Simulation summary

Compound  Space group  System  Theory  Result
Li-Ti-Co-Sn compound LiTiCoSn  F4̄3m, #216  compare: mixture  BEEF-vdW  E_f (BEEF-vdW) -0.382 eV atom⁻¹; standard deviation σ_BEEF of the formation energy E_f 0.090 eV atom⁻¹; uncertainty in the energy above the competing-phase mixture 39 meV/atom; fraction of the ensemble in which it is lower in energy than the mixture of competing phases 67 %
ScFeAl  Amm2  compare: elements  BEEF-vdW  E_f (BEEF-vdW) -0.396 eV atom⁻¹; standard deviation σ_BEEF of the formation energy E_f 0.042 eV atom⁻¹
ScTe  P63/mmc  compare: structure  BEEF-vdW  E_f (BEEF-vdW) -1.107 eV atom⁻¹; standard deviation σ_BEEF of the formation energy E_f 0.183 eV atom⁻¹; standard deviation σ of ΔE vs. the lower-energy crystal structure in the trial report 22 meV/atom; fraction of the ensemble placing it below the lower-energy structure in its trial report 20 %
LaCCl  C2/m, #12  compare: mixture  BEEF-vdW  E_f (BEEF-vdW) -1.383 eV atom⁻¹; standard deviation σ_BEEF of the formation energy E_f 0.148 eV atom⁻¹; uncertainty in the energy above the competing-phase mixture 24 meV/atom; fraction of the ensemble in which it is lower in energy than the mixture of competing phases 45 %
dolomite-type SrSn(BO₃)₂  R3̄, #148  compare: mixture  BEEF-vdW  E_f (BEEF-vdW) -2.431 eV atom⁻¹; standard deviation σ_BEEF of the formation energy E_f 0.231 eV atom⁻¹; uncertainty in the energy above the competing-phase mixture 26 meV/atom; fraction of the ensemble in which it is lower in energy than the mixture of competing phases 97 %